Computed values

intermetallic HfRhAl [P-62m]
functional: r²SCAN
reflectivity at 450 nm: 55 %
reflectivity at 550 nm: 52 %
reflectivity at 633 nm: 52 %
reflectivity at 650 nm: 52 %